Calculated properties

compound & space group & system & theory & remark & result \\
\hline
(100) HfPtPd$_2$ surface & I4/mmm & 4.0 Å thick layer & BEEF-vdW & doubtful: it includes the strain energy of another functional's geometry & surface energy γ 1.8 J/m^2 \\
(001) Nb$_2$W surface & I4/mmm & 9.7 Å thick layer & SG4 & - & density of electronic states g(E) within roughly 0.2 eV on either side of the Fermi level 1.314 states/eV per atom \\
Nb$_4$SnC$_2$P & P$\bar{6}$m2 & - & r²SCAN & - & ΔE$_f$ -0.7 eV per atom \\
SiSe2 & P21/c & Cr substituting for Si (site 1 of 2), 1 in 8 & PBEsol+SOC & - & theoretical highest occupied to lowest unoccupied eigenvalue gap 0.229 eV \\
Ni4ZnAl3 & P4/mmm & (110) surface, 6.1 Å film & HSE & - & theoretical electronic band gap 0.0 eV \\
Zr$_3$CoSi$_3$ & C2/m & Ta$_{Zr}$ center (7-fold site), 1-in-18 replacement & r2SCAN+SOC & - & density of electronic states g(E) within roughly 0.4 eV on either side of the Fermi level 0.507 states/eV per atom \\
(101) VIr$_3$In$_2$ surface & P4/mmm & 8.4 Å thick layer & r²SCAN & doubtful: it includes the strain energy of another functional's geometry & surface energy γ 1.9 J/m^2 \\
(110) CrAl surface & Imma & 3.7 Å thick layer & HSE & - & theoretical electronic band gap 0.0 eV \\
VPtSe3Te & Pm & sheet, 2 layers & r²SCAN & - & net spin moment 0.2 μB/atom \\
Nb2Mo2S3Se5 & Cm & sheet, 1 layer & r2SCAN+D3(BJ) & - & ΔE$_f$ -0.9 eV per atom \\
SnTeS$_4$ & C2/m & sheet, N = 2 layers & SG4 & - & hole conductivity effective mass (directional harmonic mean) 0.493 m_e \\
Cs$_2$La$_2$SSe$_3$ & P3m1 & - & GGA-PBEsol & - & ΔE$_f$ -1.8 eV per atom \\
(11$\bar{2}$0) Hf$_2$CBi surface & P6$_3$/mmc & 3.4 Å thick layer & r2SCAN+SOC & - & density of electronic states g(E) within roughly 0.2 eV on either side of the Fermi level 0.340 states/eV per atom \\
Ca3W2N6 & - & (101) film, about 8 Å thick (on the ordered crystal's own axes), with As for the outermost N & GGA-PBEsol & - & average nearest-neighbor distance 2.046 Å; geometric thickness (center to center of the outermost atoms) 9.319 Å; minimum distance d$_{min}$ from a substitution site to any atom in the rest of the slab 2.436 Å \\
tin arsenide (SnAs) & - & (100) film, thickness t ≈ 8 Å & DFT-LDA & - & workfunction 4.7 eV \\
MoSi$_5$C$_6$ & P3m1 & V$_{Si}^{×}$ center (site 4 of 5), calculated in a cell of 48 atoms & GGA-PBEsol & - & density of electronic states g(E) within roughly 0.4 eV on either side of the Fermi level 0.221 states/eV per atom \\